1. FeCo5Ga6 (C2/m), Si substituting for Ga (next to 6 Co and 2 Fe), 1 in 12: PBEsol energy of substitution -0.63 eV
2. rhombohedral Li₄Pt₃Si (No. 155), Bi substituting for Si, substituted fraction x = 1/4: LDA (remark: doubtful: it includes the strain energy of another functional's geometry) energy of substitution 3.08 eV
3. hexagonal BaMoO₃ (No. 194), Bi substituting for Mo, substituted fraction x = 1/8: PET-MAD-S 1.6 (machine-learned potential) energy of substitution 3.40 eV
4. rhombohedral Pb₂AsI (No. 160), Sn substituting for As, substituted fraction x = 1/7: PET-OMat-S (machine-learned potential) energy of substitution 0.75 eV
5. HfPd9Sn2 (P4/mmm), As substituting for Sn, 1 in 4: PBEsol energy of substitution 1.45 eV
6. chalcopyrite AgInTe₂, Lu substituting for Ag, substituted fraction x = 1/8: HSE06 energy of substitution -0.08 eV
7. rock-salt SnTe (Fm-3m), Fe substituting for Sn, 1 in 16: r2SCAN (remark: doubtful: the cells may differ in a second way, such as a distortion that only some of them made, so their differences needn't come from the stated change) energy of substitution 1.20 eV
8. monoclinic Ag₂HgSiS₂Se₂ (No. 5), Sb substituting for Se, substituted fraction x = 1/8: r2SCAN energy of substitution 1.45 eV
9. orthorhombic NbVO₅ (No. 62), Ta substituting for vanadium, substituted fraction x = 1/4: PBEsol energy of substitution -0.97 eV
10. orthorhombic VFeIrPt (No. 47), Os substituting for Fe, substituted fraction x = 1/8: PBEsol (remark: doubtful) energy of substitution 0.39 eV
11. orthorhombic Pd₄SiP (No. 70), Pb substituting for Si, substituted fraction x = 1/4: LAK (remark: doubtful: it includes the strain energy of another functional's geometry) energy of substitution 1.38 eV
12. tetragonal LiAgGa₂S₄ (No. 82), Pb substituting for Ag, substituted fraction x = 1/4: HSE06 (remark: doubtful: it includes the strain energy of another functional's geometry) energy of substitution 2.52 eV
13. TaWMo2Se8 (Cm), Bi substituting for Mo (site 1 of 2), 1 in 4: TM (remark: doubtful: it includes the strain energy of another functional's geometry) energy of substitution 4.73 eV
14. cubic Pd₁₃Te₃ (No. 227), Ni substituting for Pd (next to 1 Te), substituted fraction x = 1/26: vdW-DF2 (remark: doubtful: it includes the strain energy of another functional's geometry) energy of substitution 0.44 eV
15. orthorhombic Sr₂MgRh₄As₃ (No. 21), Au substituting for Rh (site 2 of 3), substituted fraction x = 1/12: PBEsol energy of substitution 1.21 eV
16. galena (PbS), Mg substituting for Pb, substituted fraction x = 1/16: BLYP (remark: doubtful: it includes the strain energy of another functional's geometry) energy of substitution -1.26 eV
17. Sr3Ir4Ga4 (I-42m), Sn substituting for Ga, 1 in 12: OFR2 (remark: doubtful: it includes the strain energy of another functional's geometry) energy of substitution 0.24 eV
18. orthorhombic In₆NP₅ (No. 25), Sn substituting for In (site 4 of 4), substituted fraction x = 1/12: r2SCAN (remark: doubtful) energy of substitution 0.92 eV
19. monoclinic Y₂PdGa (No. 11), Au substituting for Pd, substituted fraction x = 1/8: PET-OMat-S (machine-learned potential) energy of substitution 0.03 eV
20. trigonal TiCr₃C₂Si₂ (No. 156), Cl substituting for C (next to 3 Cr and 3 Ti), substituted fraction x = 1/8: r2SCAN (remark: doubtful: it includes the strain energy of another functional's geometry) energy of substitution 2.86 eV
21. monoclinic Se₂S (No. 4), Sb substituting for Se (site 2 of 2), substituted fraction x = 1/24: PET-OMat-S+D3(BJ) (machine-learned potential) energy of substitution 0.19 eV
22. monoclinic Cs₂PtP₂ (No. 15), C substituting for P, substituted fraction x = 1/12: MACE-MPA-0 (machine-learned potential) energy of substitution 2.67 eV
23. Ruddlesden-Popper Ba2ZrO4 (I4/mmm), Zn substituting for Zr, 1 in 5: r2SCAN+D3(BJ)-ATM energy of substitution 10.06 eV
24. orthorhombic La₂Rh₄AgSn₃ (No. 21), Pb substituting for Sn (8-fold site), substituted fraction x = 1/9: HSE06 energy of substitution 0.58 eV
25. tetragonal SrTiO₃ (No. 140), Re substituting for Ti, substituted fraction x = 1/8: MACE-MPA-0 (machine-learned potential) energy of substitution 5.31 eV
26. tetragonal CaPdF₄ (No. 140), Sr substituting for Ca, substituted fraction x = 1/4: vdW-DF-C09 (remark: doubtful: it includes the strain energy of another functional's geometry) energy of substitution -0.09 eV
27. rhombohedral Cd₄Se₃Te (No. 160), P substituting for Se (site 3 of 3), substituted fraction x = 1/12: PBEsol energy of substitution 1.88 eV
28. tetragonal CdZn₂SSe₂ (No. 119), P substituting for Se, substituted fraction x = 1/10: PBEsol energy of substitution 1.91 eV
29. mitrofanovite Pt₃Te₄ (No. 166), Au substituting for Pt (next to 6 Te), substituted fraction x = 1/12: r2SCAN energy of substitution 1.44 eV
30. tetragonal Mg₆InAl (No. 123), Mn substituting for Mg (next to 4 In and 8 Mg), substituted fraction x = 1/24: HSE06 energy of substitution 0.27 eV
31. tetragonal RbCaH₂F (No. 123), Cs substituting for Rb, substituted fraction x = 1/6: HSE06 (remark: doubtful: it includes the strain energy of another functional's geometry) energy of substitution -0.04 eV
32. Cu2ZnSiSe4 (Pmn21), In substituting for Zn, 1 in 4: PBEsol energy of substitution 1.22 eV